Calculations on a neutral N atom on Ge's site in clean Ge(111)-(2×2) with adatoms (in-plane supercell area 1.66 nm²) with r2SCAN+rVV10 (remark: this method missed its lab check; may include the trapping of the dopant's carrier) yield a segregation energy L6 → L1 (3-fold), negative = favourable of -1.59 eV and a segregation energy, 6th atomic layer → 3rd atomic layer (negative = favourable) of -0.79 eV.